{"compound": "CaC6 (calcium carbide)", "space_group": "P63/mmc", "method": "r2SCAN meta-GGA", "shear modulus [GPa]": 110, "Young's modulus (Y) [GPa]": 271}
{"compound": "Ti4O3N", "space_group": "Pm-3m", "method": "r²SCAN, with independent particles", "Im(ñ) of the film at 193 nm": 0.90, "film n at 193 nm": 2.16, "thickness for OD 3 at 193 nm [nm]": 116}
{"compound": "SmFe4Al8", "space_group": "I4/mmm", "method": "r2SCAN meta-GGA", "ρ_calc [g/cm^3]": 5.10, "signed distance to the hull of all other phases (positive above) [meV/atom]": -26, "DOS at E_F [per eV per atom]": 0.51}
{"compound": "Cu2InAlSe4", "space_group": "I-4", "method": "r²SCAN with the gap of HSE06, with independent particles", "Im(ñ) of the film at 193 nm": 1.41, "film n at 193 nm": 2.34}
{"compound": "Bi2FeO6 (bismuth iron oxide)", "space_group": "P42/mnm", "method": "r2SCAN meta-GGA", "ρ_calc [g/cm^3]": 8.06, "signed distance to the hull of all other phases (positive above) [meV/atom]": 78, "cohesive energy of the solid [eV per atom]": 4.05, "DOS at E_F [per eV per atom]": 0.23}
{"compound": "K2PbO3 (potassium lead oxide)", "space_group": "Cmc21", "method": "r²SCAN+rVV10", "compression modulus [GPa]": 47}
{"compound": "Al4V2O9 (aluminum vanadium oxide)", "space_group": "P-3c1", "method": "harmonic phonons in HSE06 (with PBEsol+U's Born charges)", "first moment of the normalized HSE06 phonon DOS [cm⁻¹]": 453, "zero-point vibrational energy calculated with HSE06 [meV/atom]": 84.3, "wavenumber of the softest cell-doubling phonon with the HSE06 hybrid functional (negative when imaginary) [cm⁻¹]": 59, "maximum phonon frequency (HSE06) [cm⁻¹]": 831, "per-axis RMS thermal displacement of V atoms at 0 K from HSE06 [Å]": 0.0358, "HSE06-calculated mean force constant of the vanadium sublattice [N/m]": 364}
{"compound": "RuMo2Se4 (ruthenium molybdenum selenide)", "space_group": "P-1", "method": "Boltzmann equation in r²SCAN+rVV10", "r2SCAN BTE coherent share of κ_lat at room temperature [%]": 0.67, "ratio of maximum to minimum directional lattice thermal conductivity at room temperature from the Boltzmann transport equation with the r2SCAN functional": 1.24, "300 K lattice thermal conductivity (LTC) in the lowest-κ direction from r2SCAN Boltzmann transport calculations [W/(m·K)]": 8.97, "mean relative spectral width of the phonon modes at room temperature from Boltzmann transport theory at the r²SCAN level [%]": 0.48, "average κ_lat (r2SCAN+vdW, 300 K) [W/(m·K)]": 10.14}